formula & space group & functional & result \\
\hline
Au$_{2}$HgSe$_{2}$ & C2/m, monoclinic & r2SCAN+rVV10 & mean atoms-in-molecules (AIM) charge on Hg 0.39 e; mean atoms-in-molecules (AIM) charge on Au -0.02 e; mean atoms-in-molecules (AIM) charge on Se -0.17 e \\
LiBa3Tc2O9 & P-3m1 & DFT-r2SCAN & mean atoms-in-molecules (AIM) charge on Li 0.92 e; mean atoms-in-molecules (AIM) charge on Ba 1.61 e; mean atoms-in-molecules (AIM) charge on Tc 2.36 e; mean atoms-in-molecules (AIM) charge on O -1.16 e \\